Task: estimate the r²SCAN+rVV10 result for ordered ScSBr0.5Cl0.5 [Pmm2, #25].
Answer: calculated band gap 2.34 eV

Task: estimate the r2SCAN meta-GGA result for Zr6C3O2 [C2/m].
Answer: calculated band gap 0.00 eV